DFT results

dissociation of adsorbed CHC(O)O into adsorbed CC(O)O and H on Ru(10-15) by r²SCAN+rVV10//rev-vdW-DF2 (remark: the same calculation in rev-vdW-DF2 missed its lab check) => activation energy from the adsorbed reactant 0.34 eV
wurtzite Al₀.₈₃Sc₀.₁₇N alloyed with La at 12.5% of the cation sites, 0 GPa, Al₃₄Sc₈La₆N₄₈ quasirandom supercell, single configuration by r²SCAN+rVV10 (remark: this method missed its lab check) => high-frequency dielectric constant perpendicular to the c axis 5.31, ε∞ (E ∥ c) 5.47